Computed values

formula, symmetry, method, result
Na2K3F6, #12, DFT (r2SCAN), E_f -2.60 eV atom⁻¹
AlCo2B2, #127, DFT (r2SCAN), magnetic moment per atom 0.00 μ_B/atom
Ir3Si7, #229, r2SCAN + spin-orbit coupling, SOC-induced valence-band spin splitting 0.00 meV; linear-in-k valence-band spin-splitting parameter 0.00 eV Å; conduction band spin-splitting energy 0.00 meV; CB spin-splitting coefficient α 0.00 eV Å
Ga2ZnSrSi, #44, DFT (r2SCAN), ρλ figure of merit along the worst transport axis 39.7 ×10⁻¹⁶ Ω m²
C5H4CuN2O4, P21/c, hybrid DFT (HSE06), computed electronic band gap 3.83 eV
Ag4BaBr6, #121, r2SCAN+rVV10, n-type DOS effective mass 0.35 m_e; conduction-band effective DOS at 300 K 5.3e+18 cm⁻³; E_CB2 − E_CB1 1.24 eV; effective mass of holes 1.8 m_e; valence-band density-of-states effective mass 5.0 m_e; NV (300 K) 2.8e+20 cm⁻³
C2H2CaO4, P43212, r2SCAN+rVV10, K0 37 GPa
RbLiMg(BH4)4, Aea2, hybrid DFT (HSE06), computed electronic band gap 7.77 eV